DFT results

## Ru(0001), with a quarter layer of O in hcp hollows (2×2), MoCl5 adsorbed on a full inhibitor layer of aniline (bound by aniline → C6H6N* + ½ H2; 4.0 per nm²), less one molecule per cell,, 1.76 nm² cell
r2SCAN+rVV10 results
shortest chlorine–ruthenium distance, from the molecule to the surface: 2.40 Å
shortest molybdenum–oxygen distance, from the molecule to the surface: 2.10 Å
Δz of the precursor's Mo from the undisturbed layer's top heavy atom, positive above it: -2.5 Å
net charge of the adsorbed molecule by Bader charge analysis: -1.00 e